Crystal	Space group	Case	Theory	Remark	Result
atomic carbon incorporated interstitially just below the (110)-oriented Ta surface	-	1.6 C atoms/nm², lowest-energy site 2.15–4.3 Å below the surface	rev-vdW-DF2	-	lowest of the three vibrational frequencies of C (host atoms fixed) 562 cm-1; median of the three carbon vibration frequencies in the rigid-lattice approximation 574 cm-1; ν$_{max}$(C) (highest of 3 modes, fixed host) 814 cm-1
aqueous-phase scission of the tantalum–oxygen bond in TaO(OH)$_2$-OTaO(OH)$_2$ (a molecular model for Ta$_2$O$_5$) by H$_2$O$_2$ (whose oxygen–oxygen bond stays intact)	-	pathway with the entering group first bound to the metal, at 1 M etchant with 3 more explicit waters	ωB97M-V/SMD//B3LYP-D4	this method missed its lab check; includes the metal's uptake of water; the metal may hold too few waters; forms with a further bridge, which can be much lower, were left out	electronic energy of the third intermediate relative to the separated reactants (with the bond whole and a new group other than water on the metal) -173.8 kJ/mol; electronic energy of the fourth transition state relative to the separated reactants (2 H transfers) -112.3 kJ/mol; electronic energy of the fourth intermediate relative to the separated reactants (with the bond whole and a new group other than water on the metal) -172.3 kJ/mol; electronic energy of TS5 (Ta–O bond cleavage) relative to the separated reactants -105.7 kJ/mol; E$_{elec}$(PC) rel. to isolated reactants -128.3 kJ/mol
gas-phase elimination of atomic chlorine from FeCl$_2$(CO)⁺ yielding FeCl(CO)⁺	-	-	ωB97M-V//ωB97X-D3(BJ)	not checked against measurements	dissociation energy at 0 K 2.09 eV
Ce-doped t-ZrO$_2$ (P42/nmc, 6.25% Ce on cation sites)	-	Zr$_{30}$Ce$_2$O$_{64}$ SQS supercell, one configuration, matched to the polar phase's (001) plane at +1% biaxial strain, own lowest-energy orientation	DFT (PBEsol)	the same calculation in r2SCAN+rVV10 missed its lab check	energy above the polar Pca2_1 film 28.0 meV per formula unit
pristine (010) facet of Pnma NiSi (smallest lattice constant b)	-	C atom (in C2F3O; bonded to O and C, and to Si and Ni of the surface) of reacted CF3COOH (split into OH (on Si) and C2F3O (on Ni and Si)), adsorbate coverage of 0.89 per nm²	RPBE ΔSCF on r2SCAN+rVV10 geometries	not checked against measurements; the thin slab distorts; the surface is metastable, as it has a lower form; other products may be lower	C 1s core-electron binding energy shift (ΔCEBE) from C attached to 2 O and another C in an isolated CF$_3$COOH molecule, with the adsorbate-free slab's work function added -7.03 eV
α-cristobalite SiO2(101) with 4.9 single silanols per nm²	-	etch step (*O)2SiF2 + PF3(g) → (*O)SiF3 + *OPF2 (PF3 breaking the Si-O back bond; once the site has reacted with 1 HF), 1.63 nm² cell	r2SCAN+rVV10	so low a frequency is only rough	lower bound on the imaginary frequency of the transition state 136 cm-1
CoAl	Pm-3m	slip by [001] on (110), under 2% compressive biaxial strain in the plane	r2SCAN meta-GGA	-	magnitude of the slip vector 2.767 Å
one Mo atom on free-standing monolayer 1H-MoS2 with Re in place of one Mo	-	-	RPBE on r2SCAN+rVV10 geometries	the same calculation in r2SCAN+rVV10 missed its lab check	E$_{TS}$ (through-sheet penetration, free atom = 0) 0.37 eV; energy at the through-sheet saddle point with respect to an adatom on the defect-free sheet 1.19 eV
amorphous InGaZnO4 of low density (5.24 g/cm³)	-	O atom (bonded to 2 In, 1 Ga and 1 Zn; 3.03 Å from the defect) at interstitial H (charge +1; as a hydroxyl; nearest metals Ga at 2.3 Å, Zn at 2.6 Å, Zn at 2.8 Å, Ga at 3.3 Å and In at 3.5 Å)	r2SCAN meta-GGA	such values missed their lab check; a learned potential made the glass; the sign means little, as η is near 1	¹⁷O NMR quadrupolar coupling parameter C_Q 1.70 MHz; asymmetry η$_Q$ of the quadrupole coupling tensor 0.90
amorphous In-Ga-Zn oxide (In:Ga:Zn = 4:1:1)	-	O atom (bonded to 2 In and 1 Ga; to 2 In and 2 Ga without the defect; 2.51 Å from the defect) at an O vacancy holding one H (charge -1; as H on metal; the missing O was bonded to 2 In and 1 Ga; nearest metals In at 1.7 Å, In at 1.8 Å, In at 2.1 Å, In at 3.0 Å and In at 3.6 Å)	HSE06 on r2SCAN geometries	such values missed their lab check; a learned potential made the glass; it may ionize in a larger cell; metals trap two of the electrons, and in HSE06 such forms are almost never as stable as charge +1	¹⁷O NMR quadrupolar coupling parameter C_Q 4.72 MHz
parallel bilayer of PtSe2 on ZrS2 with its upper layer shifted 5/6 of the cell's long diagonal from AbC CaB stacking	-	sites lettered from the bottom, anions in capitals, strained to a common lattice, AbC AbC is at 1/3	r2SCAN+rVV10	not checked against measurements	stacking energy relative to AbC AbC 56.50 meV per unit cell; vertical distance between the nearest atomic planes of adjacent layers 3.423 Å; potential step (top vacuum minus bottom vacuum) 102.2 mV
amorphous HfO2 with 6.7 OH per nm²	-	reaction [C6H6N]* + HfCl4 → Cl* + [C6H6N]HfCl3 at a full inhibitor layer of aniline (bound by aniline + OH* → C6H6N* + H2O; 4.2 per nm²), 1.19 nm² cell, gas at 10 Pa	transition-state theory on rev-vdW-DF2//r2SCAN+rVV10	not checked against measurements; from a constrained structure, not a true saddle; one patch of a glass that a learned potential made; with estimated vibrations	log10 of the surface reaction rate constant relative to the adsorbed state, k in s⁻¹, T = 250 °C 0.9